Simulation summary

At the LAK on r2SCAN geometries level, an In atom (bonded to 6 O; 3.61 Å from the defect) at interstitial H (charge +1; as a hydroxyl; nearest metals In at 2.6 Å, Zn at 2.6 Å, In at 2.7 Å, In at 3.1 Å and In at 3.2 Å) in amorphous In-Zn-O with In:Zn = 2:1 (remark: such values missed their lab check, which had only other elements; a learned potential made the glass; includes a lasting rearrangement of the glass) shows a ¹¹⁵In nuclear quadrupole coupling constant (C_Q) of 147 MHz.
At the HSE06 on r2SCAN geometries level, an In atom (with a share of the trapped electrons; neighbours O at 2.15, 2.19, 2.20 and 2.20 Å; nearest metal Ga at 2.57 Å; 2.91 Å from the defect) at interstitial H (charge -1; as a hydroxyl; nearest metals Ga at 2.3 Å, In at 2.7 Å, Ga at 2.9 Å, In at 2.9 Å and Ga at 2.9 Å) in amorphous In-Ga-Zn-O (In:Ga:Zn = 2:2:1) (remark: such values missed their lab check, which had only other elements; a learned potential made the glass; metals trap two of the electrons, and in HSE06 such forms are almost never as stable as charge +1) shows a ¹¹⁵In nuclear quadrupole coupling constant (C_Q) of 255 MHz and an electric-field-gradient (EFG) asymmetry η of 0.81.
At the HSE06 on r2SCAN geometries level, an In atom (with a share of the trapped electrons; neighbours O at 2.03, 2.15, 2.16 and 2.29 Å; nearest metal In at 3.01 Å; 1.93 Å from the defect) at an O vacancy (charge 0; the missing O was bonded to 4 In; nearest metals In at 1.9 Å, In at 2.1 Å, In at 2.3 Å, In at 2.3 Å and In at 3.4 Å) in amorphous In-Ga-Zn oxide (In:Ga:Zn = 10:1:1) (remark: such values missed their lab check, which had only other elements; a learned potential made the glass) shows a ¹¹⁵In nuclear quadrupole coupling constant (C_Q) of -173 MHz and an electric-field-gradient (EFG) asymmetry η of 0.59.
At the LAK on r2SCAN geometries level, an In atom (bonded to 6 O; 3.75 Å from the defect) at interstitial H (charge -1; as H on metal; nearest metals Zn at 1.8 Å, In at 1.8 Å, Ga at 2.3 Å, Zn at 2.6 Å and In at 3.5 Å) in amorphous In-Ga-Zn-O (In:Ga:Zn = 3:1:2) (remark: such values missed their lab check, which had only other elements; a learned potential made the glass; usually not the lowest form at this charge) shows a ¹¹⁵In nuclear quadrupole coupling constant (C_Q) of -64 MHz.